Computed values

Crystal	Space group	Method	Heat of formation [eV/atom]	experimental value
CdCr2Te4	Fd-3m	r2SCANh	-0.6	-
Li2Nb2CN2	P63mc	DFT-r2SCAN	-0.9	-
MoSI	F-43m	HSEsol	-0.8	-
TlNi2Se2	I4/mmm	DFT-PBE	-0.3	-
BaAl2O4	R-3	DFT-r2SCAN	-3.1	BaAl2O4 (P63): formation enthalpy = -2327.6 kJ/mol (298 K)
LiNi3O4	I4122	DFT-HSE06	-1.4	-
KMnRhS3	Cmcm	DFT-r2SCAN	-0.9	-
SrCaCu	Cmcm	DFT-r2SCAN	-0.1	-
MnNi3Ge	P4/nmm	DFT-PBE	-0.2	-
Ti7Ga5	P4/mmm	DFT-r2SCAN	-0.5	-
Gd2MoO4N	C2/m	DFT-PBE	-2.6	-
RbTaReO6	Imma	r2SCAN+rVV10	-2.4	-